{"formula": "InGaZnO₄ (amorphous, low density, 5.24 g/cm³)", "case": "In atom (neighbours O at 2.02, 2.11, 2.11 and 2.19 Å; nearest metal Ga at 3.12 Å; 1.82 Å from the defect) at an O vacancy holding one H (charge 0; as H on metal; the missing O was bonded to 2 In and 1 Zn; nearest metals In at 1.8 Å, In at 1.9 Å, Zn at 2.2 Å, Zn at 2.5 Å and In at 3.5 Å)", "xc": "HSE06 on r2SCAN geometries", "remark": "a learned potential made the glass; this form is never the stable one in HSE06", "s-orbital spin population in the atom's PAW sphere [electrons]": 0.023, "p spin population ρ_p inside the atom's PAW sphere [electrons]": 0.035, "d component of the site-projected spin magnetisation (PAW sphere) [electrons]": 0.011}
{"formula": "ZrO2", "sg": "Pca21", "case": "Pt on Zr's site", "xc": "DD-RSH-CAM", "shortest Pt–O separation, defect charge +2 [Å]": 1.92, "Pt displacement from the ideal lattice site, charge state +2 [Å]": 0.41, "shortest Pt–O separation, defect charge +1 [Å]": 1.96, "Pt displacement from the ideal lattice site, charge state +1 [Å]": 0.39, "shortest Pt–O separation, defect charge 0 [Å]": 1.98, "Pt displacement from the ideal lattice site, charge state 0 [Å]": 0.35}
{"formula": "monoclinic HfO₂", "sg": "P2₁/c", "case": "Ar at an interstitial site, lowest-energy structure on the migration pathway", "xc": "hybrid DFT (HSE06)", "remark": "not checked against measurements", "lowest eigenvalue of the elastic dipole tensor in charge state 0 (positive for lattice expansion) [eV]": 11.9, "middle principal value of the elastic dipole tensor P_ij at q = 0 (positive = expands the crystal) [eV]": 16.7, "maximum eigenvalue of the elastic dipole tensor P_ij for q = 0 (positive = expansive) [eV]": 17.1}
{"formula": "Si(111) covered by 1 ML H (one per top Si atom)", "case": "etch step (*Si)3SiH + HF(g) + HF(g) → (*Si)3SiF + HF(g) + H2(g) (HF replacing H, with a second HF as the proton's relay), 1.15 nm^2 surface supercell", "xc": "ωB97M-V//r2SCAN+rVV10 with a CCSD(T) cluster correction", "remark": "r2SCAN+rVV10 missed its lab check on barriers", "barrier height measured from the adsorbed state [eV]": 1.76, "TS energy relative to separated reactants [eV]": 1.34, "backward barrier from the adsorbed product state [eV]": 2.55}